Within GGA-PBEsol, AgZnHgGaS₂Se₂ (space group Cm, No. 8) is found to have an isotropic aggregate VS of 1.791 km/s and an elastic Debye temperature θD of 210.2 K. Rh₁₅IrPt₂₀ (space group Cm, No. 8) was studied in LDA, where its density of electronic states g(E) within roughly 0.4 eV on either side of the Fermi level equals 1.585 states/eV per atom. An aluminum substitutional on cadmium (Al_Cd) (3-fold site) in Cd₃Tl₂Sb₃ (space group P-1, No. 2) (1 in 12) was studied in PET-OMat-S (machine-learned potential), where its energy of substitution equals 0.21 eV. Within vdW-DF2, the (010) surface of Hg3S2Se (space group Cc) (6.3 Å film) (remark: doubtful: it includes the strain energy of another functional's geometry) is found to have a surface energy σ of 0.37 J/m2. Within MACE-MPA-0 (machine-learned potential), a gallium substitutional on iron (Ga_Fe) in L12 Ni₃Fe (space group Pm-3m, No. 221) (1 in 8) is found to have an energy of substitution of -0.81 eV. The (100) face of In₂AlSb₃ (space group Pmmn, No. 59) (12.5 Å film) was studied in r²SCAN, where its E_vac − EF equals 4.27 eV. The (010) face of Ba₆PtAs₂ (space group C2/m, No. 12) (9.2 Å film) was studied in r²SCAN, where its E_vac − EF equals 2.14 eV. The (100) face of Pt₈PdCu₂ (space group C2/m, No. 12) (13.4 Å film) was studied in vdW-DF-cx, where its E_vac − EF equals 5.16 eV.